First-principles data

Within harmonic transition-state theory on r2SCAN+rVV10//rev-vdW-DF2, the reaction NH3* → NH2* + H* on Rh(211) precovered with 1.7 hfac per nm² (1.78 nm² cell, hfac: hexafluoroacetylacetonate) (remark: the same calculation in rev-vdW-DF2 missed its lab check on clean surfaces' barriers; the layer has a lower arrangement that the search missed; the search may have missed a lower arrangement of the layer; the slab's lower magnetic state isn't used) is found to have a lg(k$_{fwd}$/s⁻¹) at 200 °C of 1.5, a lg(k$_{fwd}$/s⁻¹) at 300 °C of 3.5, a lg(k$_{fwd}$/s⁻¹) at 400 °C of 4.9 and a log10 k$_b$ (s⁻¹ per site, unit coverages) at 300 °C of 2.5. V_As near the HfO$_2$/InAs(001) interface (In-terminated InAs) (interface 1 (HfO$_2$ on the upper cation-terminated (001) face of InAs), 1.9 Å into InAs, bonded to 4 In) was studied in TASK (remark: one site in one model; a metastable level in HSE06; includes a wider rearrangement of the stack; not converged with the cell's size; the same calculation in HSE06 missed its lab check), where its (0/-1) charge transition level above the VBM of InAs equals 0.48 eV. Al/V co-doped tetragonal HfO$_2$ (P42/nmc) with 3.12% Al and 3.12% V on the cation sites (cell and ions relaxed to zero stress, single Hf$_{30}$AlVO$_{64}$ SQS cell) was studied in r2SCAN meta-GGA (remark: not checked against measurements; the tetragonal cell is distorted, and is tetragonal only on average), where its calculated band-gap energy (counting any defect levels) equals 2.5 eV. a CuGaP$_2$Se$_6$ monolayer isostructural with monolayer CuInP$_2$S$_6$ (polarization up, relaxed from polar initial positions) was studied in HSE06 on r2SCAN+rVV10 geometries (remark: not checked against measurements; another form is lower than the polar one), where its 2D sheet polarization normal to the plane (positive toward the top) equals 3.18 pC/m and its electrostatic potential offset of the upper vacuum from the lower vacuum equals 0.359 V.